We ran G0W0+BSE on β-cristobalite SiO2 (space group I-42d) (+3% biaxial strain parallel to (110)) and found that its electron–hole binding energy of the lowest direct excitonic state is 1.415 eV and its refractive index at 589 nm including excitonic effects is 1.485. Experiment gives unstrained SiO2 (amorphous, fused quartz) a refractive index of 1.46 (visible). Experiment gives unstrained SiO2 (α-quartz, P3121) an exciton binding energy of 0.6 eV (single crystal, approximate, absorption edge minus first exciton peak).
When Rb2TaNbO6 (space group Imm2) (lattice parameters set to K2TaNbO6 values) is calculated with HSE06+BSE, the electron–hole binding energy of the lowest direct excitonic state is 0.377 eV and the refractive index at 589 nm including excitonic effects is 2.398.